{"compound": "B5P2AsSb2", "space_group": "Imm2", "system": "(010) surface, 6.8 Å film", "method": "r²SCAN+SOC", "electron affinity χ [eV]": 4.70}